With PET-OMat-S (machine-learned potential), we obtain for AuEu (No. 63) (-0.8% (001) biaxial strain) an energy relative to the unstrained cell of 0.574 meV/atom and a mean in-plane stress, positive in tension of -0.419 GPa.